Computed values

formula	space group	theory	B_0 [GPa]	experiment
CuCo4O5	P-1	r2SCAN+U+rVV10	193	-
W4SiTe8	F-43m, #216	r2SCAN+rVV10	78	-
titanium tungsten oxide Ti5WO13	P-1, #2	DFT-r2SCAN	162	-
NbGa3	I4/mmm	DFT-r2SCAN	137	-
indium sulfide InS	C2/m, #12	DFT-r2SCAN	27	-
CaNd3Te4	R-3m	DFT-r2SCAN	54	-
tantalum molybdenum carbide Ta4MoC4	I4/m, #87	DFT-r2SCAN	292	-
sodium zinc tin germanide Na2ZnSn4Ge	Cc, #9	DFT-r2SCAN	42	-
sodium praseodymium tin selenide NaPrSnSe3	P3m1, #156	r2SCAN+rVV10	40	-
tin bismuth antimonide Sn6Bi3Sb	R3m, #160	r2SCAN+rVV10	50	-
B32 ZnLi	-	DFT-r2SCAN	47	-
niobium tin germanide Nb12SnGe3	R-3c, #167	DFT-r2SCAN	177	-
Sr2CaOs9Pt3Sb36	P-3	DFT-r2SCAN	106	-
intermetallic Zn3Al	R-3m, #166	DFT-r2SCAN	89	-
Zn2SiO4-III	-	r2SCAN+rVV10	83	-
yttrium copper silicide YCu6Si2	P4/mmm, #123	DFT-r2SCAN	136	-
gold indium aluminum telluride Au2InAlTe4	I-4, #82	r2SCAN+rVV10	55	-
thallium copper oxide TlCuO	C2/m, #12	r2SCAN+U	25	-
calcium zinc gallium germanide CaZn2Ga2Ge2	P-3m1, #164	DFT-PBEsol	59	-
SiO2	Ia-3	DFT-r2SCAN	52	SiO2 (amorphous, vitreous silica): bulk modulus 37.4 GPa (298 K)
FeRu3Si4	R3	DFT-r2SCAN	217	-
aluminum titanium nitride Al2Ti5N3	R-3m, #166	DFT-r2SCAN	182	-
In3Li2Si2As	Imm2, #44	DFT-r2SCAN	54	-
holmium iridium oxide Ho6IrO12	R-3, #148	DFT-r2SCAN	163	-